DFT results

B1 MgO, aluminum dopant on a magnesium site (Al_Mg), q = +1 by PBEsol (partly with r2SCAN force constants) + T-matrix (remark: not checked against measurements; the defect's scattering is probably a little low; a charged defect's resonance can depend on the cell's size) => lowest resonant phonon-scattering frequency (sharp or broad, from the scattering phase shifts) 9.8 THz
Si2N2O (amorphous), reaction Si-N + CH3OH → Si-OCH3 + H-N of one molecule with one Si-N bond, at one 1.74 Å Si–N bond selected for a low-energy product, attacked Si coordinated by 1 O and 3 N, leaving N by 3 Si at 115° and 121° to that bond by r2SCAN+rVV10 (remark: not checked against measurements; a learned potential made the glass; other bonds change too) => energy of the molecule beside the bond before it reacts (relative to the free gas and the empty glass) -0.12 eV
SiO2, knocked-on silicon atom, α-quartz form, 0 K, 180-atom system, one knock-on event transferring 32.6 eV in the [-0.41 0.18 0.24 -1] direction to an atom with 4 bonded O neighbours, aimed 51° away from one, initial line of flight missing the O site 1.1 Å ahead by 1.2 Å by r2SCAN molecular dynamics => kinetic energy of the struck atom (at 413.59 fs) 0.00 eV
bare (101) surface of anatase TiO2, surface O atom (bonded to 3 Ti, and to Ta of the adsorbate; 0.5 Å below the adsorbate-free surface's top heavy atom) beside the adsorbed product of the step Ta(NMe2)5 → Ta(NMe2)4* + NMe2*, surface concentration Γ = 0.86 nm⁻² by r2SCAN+rVV10 (remark: the product may have lower forms) => shortest bond length O-Ti 1.96 Å, longest bond length O-Ti 2.24 Å, bond length O-Ta (to the adsorbate) 2.46 Å